ordered Mg0.5Zn0.5O (P3m1), nitrogen substituting for oxygen (next to 3 Mg and 1 Zn), under +0.8% of biaxial strain in the (0001) plane, 8.33% N; PBE+D3; net spin moment of the cell 1 μB; largest spin moment on one atom 0.694 μB
InGaSSe (P3m1), Cl substituting for S (next to 3 In), 1 in 8; revPBE+D3(BJ) (remark: doubtful: the moment doesn't fit the electron count, so bands are partly filled on this k-mesh); net spin moment of the cell 0.556 μB; largest spin moment on one atom 0.132 μB
Y3Sc2In3N8 (Pm), titanium substituting for scandium (site 2 of 2), 1 in 4; PBE (remark: doubtful: the moment doesn't fit the electron count, so bands are partly filled on this k-mesh); net spin moment of the cell 0.572 μB; largest spin moment on one atom 0.094 μB
cubic Rb2Te, neutral rubidium vacancy, 24-atom cell; PBEsol; net spin moment of the cell 1 μB; largest spin moment on one atom 0.072 μB
SnSi5C6 (P3m1), antimony substituting for silicon (site 2 of 5), 1 in 20; PBEsol (remark: doubtful); net spin moment of the cell 0.208 μB; largest spin moment on one atom 0.007 μB
HfZrN2Cl2, tellurium substituting for chlorine (next to 3 Hf and 3 N) in a sheet, 1 in 8; PBEsol; net spin moment of the cell 1 μB; largest spin moment on one atom 0.388 μB
GaS, neutral antisite gallium on the sulfur sublattice in a sheet, 36-atom cell; PBE; net spin moment of the cell 1 μB; largest spin moment on one atom 0.266 μB
ordered Zr0.5Ti0.5O2 (Pmc21), phosphorus substituting for oxygen (next to 1 Ti and 2 Zr), 1 in 16; RPBE; net spin moment of the cell 1 μB; largest spin moment on one atom 0.699 μB
K5NaSb2O8 (P2), nitrogen substituting for oxygen (site 2 of 4), 12.5% N; PW91; net spin moment of the cell 1 μB; largest spin moment on one atom 0.898 μB
alpha-LiAlO2 (R-3m), neutral F interstitial, under -0.75% of biaxial strain in the (0001) plane ({111} on the underlying cubic axes), 28-atom cell; r2SCAN+D4; net spin moment of the cell 1 μB; largest spin moment on one atom 0.460 μB
ordered SnS1.5Se0.5 (Imm2), iron substituting for tin (next to 4 S and 2 Se), 1 in 8; PBE; net spin moment of the cell 2 μB; largest spin moment on one atom 1.778 μB
α-cristobalite-like CO2 (P41212), antimony substituting for carbon, 25% Sb; PBEsol+D3(BJ); net spin moment of the cell 0.989 μB; largest spin moment on one atom 0.222 μB
sinoite (Si2N2O), phosphorus substituting for oxygen, 1 in 6; PBEsol; net spin moment of the cell 1 μB; largest spin moment on one atom 0.342 μB
spinel CdIn2O4 (Fd-3m), neutral Cd vacancy, 28-atom cell; LDA; net spin moment of the cell 2 μB; largest spin moment on one atom 0.272 μB
hexagonal Na3P (P63/mmc), Ge substituting for P, 1 in 6; r²SCAN; net spin moment of the cell 1 μB; largest spin moment on one atom 0.241 μB
rocksalt RbH (Fm-3m), neutral hydrogen vacancy, 32-atom cell; PBE; net spin moment of the cell 1 μB; largest spin moment on one atom 0.016 μB
löllingite (FeAs2), neutral argon at an interstitial site, 24-atom cell; r²SCAN; net spin moment of the cell 1.998 μB; largest spin moment on one atom 0.786 μB
ordered Mg0.5Cd0.5Te (P-4m2), bismuth substituting for magnesium, 1 in 8; PBE (remark: doubtful); net spin moment of the cell 0.923 μB
GeSc2Te4, lead substituting for scandium in a sheet, 1 in 8; PBEsol (remark: doubtful: the moment doesn't fit the electron count, so bands are partly filled on this k-mesh); net spin moment of the cell 0.552 μB; largest spin moment on one atom 0.054 μB
eulytine (Bi4Si3O12), neutral silicon vacancy, 38-atom cell; PBEsol; net spin moment of the cell 4.002 μB; largest spin moment on one atom 0.564 μB
wurtzite SiC, neutral carbon vacancy, under +1.5% of biaxial strain in the (0001) plane, 36-atom cell; HSE06 (remark: doubtful); net spin moment of the cell 0.500 μB; largest spin moment on one atom 0.104 μB
ordered Mg0.25Cd0.75O (Amm2), silver substituting for magnesium, 1 in 4; PBEsol; net spin moment of the cell 1 μB; largest spin moment on one atom 0.274 μB
Ge3Si3N8 (P-6), O substituting for N (next to 3 Si), 1 in 16; r²SCAN (remark: doubtful); net spin moment of the cell 0.499 μB; largest spin moment on one atom 0.024 μB
InGaAs2 (P3m1), neutral As-on-In antisite, 36-atom cell; PBEsol (remark: doubtful); net spin moment of the cell 0.246 μB; largest spin moment on one atom 0.029 μB
Cs2PdCl4 (P4/mmm), neutral chlorine vacancy, 28-atom cell; r²SCAN; net spin moment of the cell 1 μB; largest spin moment on one atom 0.641 μB
Ba3ZrTi2O9 (Amm2), neutral barium vacancy (site 1 of 2), 30-atom cell; PBEsol (remark: doubtful: the moment doesn't fit the electron count, so bands are partly filled on this k-mesh); net spin moment of the cell 1.437 μB; largest spin moment on one atom 0.135 μB
SnPbSi6 (R3m), neutral Pb vacancy, 32-atom cell; PBE (remark: doubtful); net spin moment of the cell 0.363 μB; largest spin moment on one atom 0.013 μB
ordered Al1.5Ga0.5O3 (R3), titanium substituting for gallium, 1 in 4; r²SCAN; net spin moment of the cell 1 μB; largest spin moment on one atom 0.905 μB
ScGaAl2O6 (R3), neutral aluminum vacancy (site 1 of 2), 40-atom cell; PBE; net spin moment of the cell 3 μB; largest spin moment on one atom 0.360 μB
ScSbSeTe2 (Cm), lead substituting for scandium (9-fold site), 1 in 6; B3LYP (remark: doubtful); net spin moment of the cell 1 μB
MgZn2O3 (Cmc21), Ni substituting for Zn (site 2 of 2), 1 in 8; r2SCAN+rVV10; net spin moment of the cell 2 μB; largest spin moment on one atom 1.613 μB
AlInO3 (R3c), neutral indium vacancy, 40-atom cell; PBEsol; net spin moment of the cell 3 μB; largest spin moment on one atom 0.378 μB